DFT results

Task: estimate the r2SCAN+rVV10 result for Cl adsorbed on clean Ta(110), coverage 13.0 nm⁻² (0.92 nm² cell).
Answer: back bonds broken per computational cell 0

Task: estimate the RPBE + transition-state theory with a kT/h prefactor result for an O vacancy near the interface of amorphous HfO2 on amorphous SiO2 (1.3 Å into the amorphous HfO2 from interface 2, total charge 0, reaction: the O vacancy + H2 → 2 H on its cations) (remark: one path at one site in one model; not checked against measurements).
Answer: log10 k_−1 (k_−1 in s⁻¹, reverse step, ZPE-corrected) at 125 °C -12.4 and log10 k_−1 (k_−1 in s⁻¹, reverse step, ZPE-corrected) at 400 °C -1.8

Q: What does DFT-PBEsol give for the band of the wag of NH2 bonded to Hf and Si (mixed with the symmetric N-C stretch of CH3 bonded to N; one mode per cell) at the reacting site after the step N-H* + Hf(NMe2)4 → N-Hf(NMe2)3* + HNMe2 on (10-10)-oriented β-Si3N4 with 4.5 NH2 and 4.5 NH surface species per nm² (1.3 nm² cell) (remark: such values missed their lab check in r2SCAN+rVV10; the product may have lower forms)?
A: The harmonic vibrational frequency is 954 cm^-1.

Q: What does r2SCAN+rVV10 give for the band of the Zn-O stretch of O bonded to two Ga and two Zn (mixed with the Zn-C stretch of CH2 bonded to C and Zn; one mode per cell) at the reacting site before the step O-H* + O-ZnEt* → (O)2Zn* + C2H6 (earlier: ZnEt2 binds at O-H and loses Et as C2H6) on amorphous InGaZnO4 with 6.9 OH per nm² (1.2 nm² cell) (remark: not checked against measurements; one small patch, and a learned potential made the glass)?
A: The absolute IR intensity A per cell (E-field perpendicular to the surface) is 4.7 km/mol.

Q: What does ωB97M-V//ωB97X-D3(BJ) give for the gas-phase dissociative electron attachment e⁻ + Cu(nacnac)(N2) → Cu(N2) + nacnac⁻ (nacnac: N,N'-dimethyl-2,4-pentanediiminato) (remark: not checked against measurements; a ligand is only loosely held, with no true bond)?
A: The reaction threshold energy from thermochemistry at 0 K is 2.26 eV.

Q: What does hybrid DFT (HSE06) give for Rh on Sc's site in cubic Sc2O3 (space group Ia-3) (on the 8a site with 6 O neighbours at a mean 2.12 Å) (remark: a charge may not be stable; a further charge may be stable)?
A: The lowest stable charge state is -4 e.

Task: estimate the DFT-PBEsol result for perovskite-type SrZrO3 co-doped on the Zr sublattice with 1 Y and 1 Ta per 8 formula units (lowest arrangement found, stress-free, space group P-1, pseudocubic axes a ≤ b ≤ c, single domain at 0 K and fixed strain) (remark: not checked against measurements).
Answer: large-signal permittivity along a over ±1 MV/cm 50.0, ΔP_a at E = 1 MV/cm 4.34 μC/cm2 and energy storage density at 1 MV/cm along the a axis 2.15 J/cm³

Task: estimate the LAK on r2SCAN geometries result for an O atom (bonded to 3 In and 1 Ga; 2.88 Å from the defect) at interstitial H (charge -1; as a hydroxyl; nearest metals Ga at 2.5 Å, In at 2.6 Å, In at 2.7 Å, In at 3.0 Å and In at 3.2 Å) in amorphous In-Ga-Zn oxide (In:Ga:Zn = 2:3:1) (remark: such values missed their lab check; a learned potential made the glass; it may ionize in a larger cell; metals trap two of the electrons, and in HSE06 such forms are almost never as stable as charge +1).
Answer: C_Q (e²qQ/h) of ¹⁷O -2.60 MHz

Task: estimate the r2SCAN+rVV10 result for substitutional Ag on the Ge site (Ag_Ge) in ordered GeSe0.75S0.25 (space group P-1, No. 2) (an ordered alloy, on the 2i site with 1 S + 2 Se neighbours at a mean 2.53 Å).
Answer: Bader charge on Ag for defect charge state q = -1 0.36 e and Bader charge on Ag for defect charge state q = -3 0.08 e

Q: What does DFT-PBEsol give for a Pt adatom on Ru(10-10)?
A: The energy change on exchange with a surface atom is 0.523 eV.

Task: estimate the DFT (r2SCAN) result for cleavage through a sheet of P on Ir sites in the (111) plane of Ir (space group Fm-3m, No. 225) (3.91 P per nm² or 1 per 4 primitive cells of the plane, neutral cell, cut between atomic planes 2.22 Å apart) (remark: not checked against measurements).
Answer: rigid ΔW_sep per P atom (doped minus pure crystal) -1.33 eV, σ_max of the rigid traction–separation curve 34.7 GPa and relative change in maximum cleavage stress compared with the pristine crystal -18.2 %

Task: estimate the DFT-PBEsol result for a defect pair of substitutional C on the S site and substitutional F on the S site (C_S–F_S) in 2H-MoS2 (space group P63/mmc, No. 194) (2H polytype, at the measured lattice, charge -1, Cs symmetry, local vibrational mode: the highest of 4).
Answer: harmonic frequency 721 cm^-1

Q: What does DD-r2SCAN give for a defect pair of substitutional Mg on the Ga site and substitutional Zn on the Ga site (Mg_Ga–Zn_Ga) in monoclinic Ga2O3 (in its lowest form at each charge) (remark: the spin is unsure; the supercell may bias an open shell's anisotropy; not checked against measurements)?
A: The slope of the defect formation energy versus biaxial strain in the (001) plane (tensile positive) for charge state 0 is -185 meV/% and the dE_f/dε (uniaxial stress ∥ [100], tensile ε > 0, q = 0) is -83 meV/%.

Task: estimate the HSE06 on r2SCAN geometries result for Ir interstitial in a-Al2SiO5 (charge +1, mean over cells) (remark: not checked against measurements; a learned potential made the glass; a saddle is unconfirmed).
Answer: migration barrier over 10 Å from the lowest-energy site 2.56 eV

Task: estimate the optB86b-vdW on r2SCAN geometries result for substitutional Rh on the N site (Rh_N) in titanium nitride Ti2N (space group P42/mnm, No. 136) (rich limits set by the pure elements or spontaneous vacancies, ignoring other compounds) (remark: not checked against measurements).
Answer: solution energy of Rh under Ti-rich conditions, relative to bulk Rh 2.59 eV and solution energy of Rh under N-rich conditions, relative to bulk Rh 6.94 eV

Task: estimate the PW6B95-D3(BJ)//ωB97X-D3(BJ) result for the gas-phase proton-transfer reaction NbF2I3 + HI → NbFI4 + HF (remark: the same calculation in ωB97M-V missed its lab check on activation energies).
Answer: enthalpy of the singlet transition state relative to the separated reactants at 298 K 46.4 kJ mol⁻¹

Q: What does HISS give for an O vacancy near the interface of amorphous La2O3 on amorphous SiO2 (3.1 Å into the amorphous La2O3 from interface 1, at a site bonded to 4 La) (remark: one site in one model; one charge is only metastable; the glass itself may hold the carrier; not converged with the cell's size; a charge may be bound only by the small cell; the same calculation in HSE06 missed its lab check)?
A: The (-1/-2) charge transition level above the a-La2O3 VBM is 5.40 eV.

Q: What does PBEsol with a finer k-mesh on r2SCAN+rVV10 geometries give for a short-circuited Pt(111)/wurtzite Al0.67Sc0.33N(0001)/Pt(111) capacitor (8 cation planes thick, ordered alloy with zigzag chains of the rarer cation, fcc Pt strained to fit the film, abrupt single-domain model, with Al in place of the metal of the electrode's first plane at its top interface, at the top electrode) (remark: the same calculation in r2SCAN+rVV10 missed its lab check; an electrode reconstructed; includes any change in the interface's bonding)?
A: The change in electron Schottky barrier height on polarization reversal (P away from minus toward the electrode) is 0.67 eV.

Task: estimate the PBEsol ΔSCF on HSE06 geometries result for an O atom (bonded to 3 Al at 1.70 to 1.87 Å; 2.5 Å from the defect's centre; 3.1 Å into the amorphous Al2O3 from the interface) at an O vacancy (charge 0; 3.5 Å into the amorphous Al2O3 from the interface) in a stack of Al2O3 layer on the (001) surface of germanium (remark: atoms' shifts narrowly missed their lab check; one small model of the interface).
Answer: defect-induced shift in the O 1s binding energy of the same atom 0.38 eV, O 1s ΔBE, initial-state part (with defect minus without, same atom) 0.57 eV and final-state contribution to the O 1s core-level shift relative to the same atom without the defect -0.19 eV

Task: estimate the DD-RSH-CAM result for substitutional Sb on the Ta site (Sb_Ta) in B-O5Ta2 (remark: a further charge may be stable).
Answer: highest stable defect charge state 1 e

Task: estimate the PBEsol on HSE06 geometries result for a defect pair of substitutional N on the O site and substitutional Zn on the In site (N_O–Zn_In) in bixbyite In2O3 (charge +3, spin 1/2, on the In site with 6 O at a mean 2.19 Å, about C1 symmetry, nucleus: Zn with 1 N at 1.93 Å and 3 O at 1.93 to 1.95 Å, part of the defect, 1.93 Å from the atom with the most spin).
Answer: C_Q(⁶⁷Zn) 27.5 MHz and spin density integrated over the atom's Voronoi cell 0.036 electrons

Task: estimate the rev-vdW-DF2 result for the reaction Si2H6* → 2 SiH3* on Ru/Si-terminated CsCl-type RuSi(110) precovered with 12.3 F per nm² (0.97 nm² cell) (remark: not checked against measurements; the surface itself rearranges; the layer rearranges into a lower form than its reference; an adsorbed state may be short-lived; it may split as it lands; the layer has a lower arrangement that the search missed; may include a further rebuilding of the surface).
Answer: reaction energy with each species adsorbed separately -0.54 eV

Q: What does TASK give for a Si vacancy containing 4 extra H near the interface of an amorphous SiO2 film on amorphous InGaZnO4 (1.8 Å into the amorphous SiO2 from interface 1) (remark: one site in one model; one charge is only metastable; includes a wider rearrangement of the stack; the same calculation in HSE06 missed its lab check)?
A: The (+2/+1) charge transition level above the a-InGaZnO4 VBM is -0.79 eV.

Q: What does BEEF-vdW on rev-vdW-DF2 geometries give for an ordered monolayer of the phosphonic acid C12H11O3P (R-PO(OH)2 → RPO3H* + H*, R = biphenyl-4-yl, H* on a surface anion) on uncovered (110) surface of TiO2 with the rutile structure (5.23 molecules per nm², 2 per cell) (remark: not checked against measurements; sensitive to the slab's thickness; not every molecule is bonded to the surface; protons moved, so the layer isn't quite the equation's product)?
A: The ΔE_rxn per molecule (vs uncoated surface + gas, negative if favourable) is -1.25 eV.

Q: What does HSE06 on r2SCAN+rVV10 geometries give for a free-standing (001) slab of tetragonal (P42/nmc) HfO2 with 6 cation layers (indexed on a 3.6 × 3.6 × 5.2 Å cell, with 2 HF taken up on each face per 25 Å² cell) (remark: not checked against measurements; the bare film is only metastable; it may have no barrier to the lower form; sensitive to the arrangement of H; only metastable)?
A: The change in ionization potential relative to the bare film (from the bulk VBM, averaged over both surfaces) is -0.36 eV.

Task: estimate the DFT (LDA) result for 2L AlSe with parallel GaSe-type layers, sliding AbbA BccB → AbbA CaaC (sites lettered from the bottom, anions in capitals) (remark: not checked against measurements).
Answer: 2D elastic stiffness constant C11 of the monolayer 77.4 N/m and 2D elastic stiffness constant C12 of the monolayer 19.1 N/m

Task: estimate the HSE06 on r2SCAN+rVV10 geometries result for a monolayer of SnS-type Pb2SeTe whose upper sublayer holds Pb and Se and whose lower sublayer holds Pb and Te (uniform polarization reversal at fixed lattice) (remark: not checked against measurements; not at this method's own saddle).
Answer: polarization switching barrier 6.34 meV per 4-atom cell

Q: What does hybrid DFT (HSE06) give for interstitial Si near the interface of SiO2 on Si(001) (model 3) (0.2 Å into the amorphous SiO2 from interface 1, bonded to 2 O + 2 Si at charge +2, bonded to 1 O + 2 Si at charge 0) (remark: one site in one model; the defect moves or rebonds away from this site; its depth differs with its charge)?
A: The net spin polarization N↑ − N↓ in charge state +1 is 1 Bohr magnetons, the nearest-neighbour distance of the Si atom (Si–O), q = +1 is 1.596 Å, the IAO charge of the Si atom, charge state +1 is 0.69 e and the largest Hirshfeld-projected spin on any one atom, an Si atom, charge state +1 is 0.41 Bohr magnetons.

Q: What does hybrid DFT (HSE06) give for an In vacancy near the interface of Al2O3 on In-terminated InP(001) (6.5 Å into the InP from interface 1, the upper cation-terminated (001) face of InP against Al2O3, at a site bonded to 4 P) (remark: one site in one model; a metastable level; the defect moves or rebonds away from this site; this method missed its lab check)?
A: The energy of the -1/-2 transition level relative to the valence-band edge of InP is 0.97 eV, the trap depth below the InP conduction band edge, -1/-2 transition is 0.36 eV, the (-1/-2) charge transition level above the a-Al2O3 VBM is 2.74 eV and the E_C − E_t (-1/-2, a-Al2O3) is 2.70 eV.

Q: What does DD-r2SCAN + one-dimensional multiphonon theory with HSE06 coupling give for S on N's site next to a vacancy of Al in wurtzite AlN (space group P63mc) (net spin 3 μB at charge +1 and 2 μB at charge 0) (remark: the spin is unsure; such values missed their lab check badly, and real capture can be far faster)?
A: The direct multiphonon hole capture cross-section at 300 K, charge state 0 is 2.2e-18 cm².

Task: estimate the DFT (r2SCAN) result for a Ga atom (bonded to 3 O and 2 H; to 4 O without the defect; 1.70 Å from the defect) at an O vacancy holding two H (charge 0; as two H on metals; the missing O was bonded to 2 Ga and 1 Zn; nearest metals Ga at 1.7 Å, Ga at 2.0 Å, Zn at 2.4 Å, Zn at 3.0 Å and Zn at 3.3 Å) in amorphous Ga-Zn oxide (Ga:Zn = 1:1) (remark: not checked against measurements; a learned potential made the glass; with the core hole its sign may differ).
Answer: initial-state Ga 1s core-level shift (CLS) from the mean Ga binding energy in the defect-free film -0.06 eV and initial-state Ga 1s core-level binding energy shift relative to the same atom in the defect-free structure 0.42 eV

Q: What does hybrid DFT (HSE06) give for substitutional Au on the Al site (Au_Al) in Al7BN8 (space group Cm, No. 8) (an ordered alloy, on the 4b site with 4 N neighbours at a mean 1.90 Å, with the pure elements as reservoirs) (remark: not checked against measurements)?
A: The defect formation enthalpy with the Fermi energy at midgap is 7.18 eV, the most stable charge state with the Fermi level at midgap is -2 e, the defect formation energy of the +2 charge state for E_F at the valence band edge is 5.93 eV, the defect formation energy of the +1 charge state for E_F at the valence band edge is 6.14 eV, the defect formation energy of the 0 charge state for E_F at the valence band edge is 7.52 eV and the defect formation energy of the -1 charge state for E_F at the valence band edge is 9.85 eV.